Sr2MgF6 (space group C2/c, No. 15) by r2SCAN meta-GGA => net magnetization 0.00 μB per atom
Y6Th2N7 (space group Fm-3m), (100) surface by r2SCAN+rVV10 => surface energy σ 1.32 J/m²
Nb2Mo2O11 (space group C2/m, No. 12) by r2SCAN+rVV10 => formation energy from the elements -2.45 eV per atom
LaAu (space group Pnma, No. 62) by DFT (PBE) => net magnetization 0.00 μB per atom
Ca2YPt (space group Pnma, No. 62) by DFT (PBE) => cell volume per atom 30.0 Å³/atom
tetragonal titanium dihydride, (101) slab by r2SCAN+rVV10 => work function φ 4.13 eV
Te–Sn in 15 µm of silicon, doped to 1e16 cm⁻³ by VASP (PBE, full mesh) => first trap energy level (ET − EV) 0.551 eV, last defect level's depth below Ec 0.334 eV, log10 of the dark current per unit area -18.0 A/cm²
Ca4CdO5 (space group I4/m, No. 87) by r2SCAN+rVV10 => EST(h⁺) 0.32 eV, self-trapped hole (STH) level above Ev 0.95 eV